First-principles data

ClSbTa [P3m1] / PBE+D3(BJ) / density: 8.763 g/cm³ / mean distance to the nearest neighbour: 2.670 Å / lattice constant a: 3.146 Å / lattice constant c: 7.477 Å / mean distance from the Cl site to its 3 nearest neighbours: 2.523 Å
AlLa<sub>2</sub>O<sub>6</sub>Sc [P-6m2] / AM05 (remark: doubtful: it includes the strain energy of another functional's geometry) / formation energy: -3.38 eV per atom
Ge<sub>2</sub>Ni<sub>3</sub>PtSi<sub>2</sub> [Pm], uniaxial [001] strain of +2% / PBEsol / density of states within about 0.2 eV of the Fermi level: 0.324 states/eV per atom / energy relative to the unstrained cell: 2.038 meV/atom / uniaxial stress, positive in tension: 2.550 GPa
HfO<sub>9</sub>Pb<sub>3</sub>Ti<sub>2</sub> [P-3m1] / PBE / formation energy: -2.39 eV per atom